L12 Pt3Al: calculated and measured properties

### Lattice constant a
| source | value | notes |
|---|---|---|
| PBE | 3.917 Å | calculated |
| PBEsol | 3.872 Å | calculated |
| r2SCAN | 3.889 Å | calculated |
| measured | 3.876 Å | Cu3Au type |
| measured | 3.877 Å | L1_2 |